[the study of doping limits (r2SCAN, against HSE06's band edges)] CdO3Zn2 (#36): p-type Fermi-level pinning energy above the valence-band maximum = 0.22 eV, n-type doping limit below the CBM = -1.67 eV, minimum of the electron and hole doping limits = -1.67 eV